DFT results

With r²SCAN, we obtain for the (11-20) surface of YNi4ZnSn2 in R-3m (10.5 Å film) an average nearest-neighbor distance of 2.503 Å, a geometric slab thickness excluding atomic radii of 8.787 Å and a closest atom–atom distance of 2.370 Å.

With r²SCAN, we obtain for the (100) surface of ScB4 in P4/mbm (3.5 Å film) an average nearest-neighbor distance of 1.771 Å, a geometric slab thickness excluding atomic radii of 2.410 Å and a closest atom–atom distance of 1.518 Å.

Calculations on the (10-10) facet of TlCoCl3 (thallium cobalt trichloride) in P6_3/mmc, hexagonal (17.6 Å film) with r²SCAN yield an average nearest-neighbor distance of 2.607 Å, a geometric slab thickness excluding atomic radii of 15.84 Å and a closest atom–atom distance of 2.398 Å.

Calculations on the (110) facet of Mg-Pd-Au compound MgPdAu6 in Fmmm, orthorhombic (9.3 Å film) with r²SCAN yield an average nearest-neighbor distance of 2.832 Å, a geometric slab thickness excluding atomic radii of 7.132 Å and a closest atom–atom distance of 2.769 Å.

Calculations on a thin (001)-oriented layer of Sr-Pd-In compound Sr2PdIn2 (about 11 Å thick (on the ordered crystal's own axes), with Sn for the outermost In) with PBEsol yield an average nearest-neighbor distance of 2.954 Å, a height difference Δz between the highest and lowest atoms of 8.440 Å and a nearest-neighbour separation between a substitutional atom and the host film of 2.688 Å.

Calculations on the (100) facet of Ti-Fe-Pt compound TiFePt2 in I4/mmm, tetragonal (7.7 Å film) with r²SCAN (remark: doubtful) yield an average nearest-neighbor distance of 2.675 Å, a geometric slab thickness excluding atomic radii of 6.021 Å and a closest atom–atom distance of 2.646 Å.

Calculations on the (0001) surface of Pt3Te2 in R32 (10.6 Å film) with r²SCAN yield an average nearest-neighbor distance of 2.661 Å, a geometric slab thickness excluding atomic radii of 9.141 Å and a closest atom–atom distance of 2.649 Å.

Calculations on the (101) facet of CrSi (chromium monosilicide) in P4/nmm, tetragonal (10.3 Å film) with r²SCAN yield an average nearest-neighbor distance of 2.414 Å, a geometric slab thickness excluding atomic radii of 9.677 Å and a closest atom–atom distance of 2.368 Å.

With PBEsol, we obtain for a thin (10-10)-oriented layer of titanium cobalt germanide (TiCoGe) (about 10 Å thick (on the ordered crystal's own axes), with Pd for the outermost Co) an average nearest-neighbor distance of 2.405 Å, a height difference Δz between the highest and lowest atoms of 9.386 Å and a nearest-neighbour separation between a substitutional atom and the host film of 2.478 Å.

With r²SCAN, we obtain for the (001) surface of PbO2 in Pnma (14.1 Å film) an average nearest-neighbor distance of 2.136 Å, a geometric slab thickness excluding atomic radii of 14.88 Å and a closest atom–atom distance of 2.004 Å.

With PBEsol, we obtain for the (11-20) surface of V2GaC in R3m (4.3 Å film) an average nearest-neighbor distance of 2.085 Å, a geometric slab thickness excluding atomic radii of 2.980 Å and a closest atom–atom distance of 1.904 Å.

With r²SCAN, we obtain for the (100) facet of Pd-Au compound Pd3Au in I4/mmm, tetragonal (3.9 Å film) an average nearest-neighbor distance of 2.752 Å, a geometric slab thickness excluding atomic radii of 2.125 Å and a closest atom–atom distance of 2.740 Å.